LDA gives In4AgNi (space group P4/mbm) (superlattice, 2/2 stacking) a density of states within about 0.4 eV of the Fermi level of 0.435 states/eV per atom.
HSEsol gives Ag2KFrTe2 (space group P-3m1) a volume of 34.1 Å³ per atom.
PET-MAD-S 1.6 (machine-learned potential) gives CuIrRuNb (space group Pmmm) a volume of 14.3 Å³ per atom.
PET-OMat-S (machine-learned potential) gives TiHfGe (space group P4/mbm) (superlattice, 1/1 stacking) an energy of formation of -0.58 eV per atom.
PET-MAD-S 1.6 (machine-learned potential) gives BiAl2Cs2AsH2 (space group P3m1) (superlattice, 1/1 stacking) a shear modulus (Hill average) of 16.52 GPa, a Young's modulus (Hill average) of 41.76 GPa, an elastic constant C11 of 62.58 GPa, an elastic constant C12 of 21.71 GPa, an elastic constant C13 of 17.60 GPa and an elastic constant C33 of 36.51 GPa.
r2SCAN gives FrCsPtH2 (space group P4/mmm) (2 + 2 superlattice) an energy of formation of -0.37 eV per atom.
sX-LDA predicts that KNaPo (space group P4/nmm) has an onset of strong absorption (10 per μm) of 2.728 eV, a reflectance at 589 nm of 19.45 %, a refractive index at 589 nm of 2.554, an extinction coefficient at 589 nm of 0.228, a refractive index at 193 nm of 0.974 and an extinction coefficient at 193 nm of 1.516.
HSE06+D3 gives ordered Zr0.5Ti0.5Cl2Br2 (space group P-1) (superlattice, 2/2 stacking) a density of 3.237 g/cm³, a mean distance to the nearest neighbour of 2.407 Å, a lattice constant a of 6.424 Å, a lattice constant c of 12.25 Å, a mean distance from Zr to its 6 nearest neighbours of 2.539 Å and a mean distance from Ti to its 6 nearest neighbours of 2.419 Å.
HSE06 gives ordered Ba0.5Sr0.5ZnSi (space group P4mm) a calculated band gap of 0.00 eV.
AM05 predicts that Ta2LuYN4 (space group P-3m1) (superlattice, 1/1 stacking) (remark: doubtful: it includes the strain energy of another functional's geometry) has an energy of formation of -1.78 eV per atom.
PET-OMat-S (machine-learned potential) gives SnGaCr2V2C2 (space group P-3m1) (superlattice, 2/2 stacking) a volume of 12.5 Å³ per atom.
LDA gives an atomically thin sheet of NiTe (nickel monotelluride) (bilayer, parallel stacking, Te above subsurface Te) a work function of 4.81 eV.
HSE06 predicts that BaSrMgZnSi2 (space group Pmm2) (1 + 1 superlattice) has a calculated band gap of 0.00 eV.
PBEsol predicts that ordered Zn0.5Cd0.5CN2 (space group P-3m1) (superlattice, 3/3 stacking) has a shear modulus (Hill average) of 24.19 GPa, a Young's modulus (Hill average) of 67.53 GPa, a median energy of the optical transitions of 6.509 eV, a Poisson's ratio (Hill average) of 0.396, a longitudinal speed of sound in a polycrystal of 5.565 km/s and a transverse speed of sound in a polycrystal of 2.308 km/s.
PBEsol predicts that Rh3Ir3Gd2C2 (space group R-3m) (superlattice, 1/1 stacking) has a volume of 14.4 Å³ per atom.
r2SCAN predicts that ordered ZnTe0.25S0.25Se0.5 (space group P2221) (superlattice, 2/2 stacking) has an energy of formation of -0.78 eV per atom.